First-principles data

| Crystal | Space group | Case | Functional | Remark | Result |
|---|---|---|---|---|---|
| rhombohedral LaTi₂FeO₆ | R3, #146 | - | optB88-vdW | - | density of states within about 0.4 eV of the Fermi level 0.513 states/eV per atom; spin polarisation near the Fermi level -74.04 %; largest spin moment on one atom 3.395 μB |
| Hf6ZrC3N4 | C2/m | neutral Hf vacancy (next to 6 C), 42-atom cell, from the pure elements | MACE-MPA-0 (machine-learned potential) | - | formation energy 7.24 eV |
| ZrSn2PtS8 | C2/m | Ga substituting for Sn, 1 in 4 | r2SCAN | - | computed widest gap near the Fermi level 0.885 eV; computed gap between filled and empty levels 0.000 eV |
| InGaPSb | Cm | (010) surface, 8.5 Å film | PBEsol | - | ionization potential 4.93 eV |
| HfNiP | P-6m2 | Cu substituting for Ni, 1 in 12 | r²SCAN+rVV10 | - | substitution energy 0.97 eV |
| monoclinic RbGaP | C2/m, #12 | (010) facet, 4.0-Å-thick slab | rMS-RPBEl | - | electron affinity 1.14 eV |
| orthorhombic Nb₅Te | Cmmm, #65 | (010) facet, 20.6-Å-thick slab | r²SCAN+SOC | doubtful: it includes the strain energy of another functional's geometry | surface energy 2.88 J/m² |
| WRh2Cu | I4/mmm | (100) surface, 7.7 Å film | PET-OMAD-S (machine-learned potential) | - | surface energy 2.66 J/m² |